Q: What does DFT-HSE06 give for a neutral W-on-Nb antisite in ZrNbW2N4 in P-6m2 (32-atom cell, from the pure elements) (remark: doubtful: it includes the strain energy of another functional's geometry)?
A: The ΔE_f is 2.89 eV.

Q: What does optB88-vdW give for a neutral Sb interstitial in LiMnSb in P4/nmm (24-atom cell, from the pure elements) (remark: doubtful: it includes the strain energy of another functional's geometry)?
A: The ΔE_f is 0.94 eV.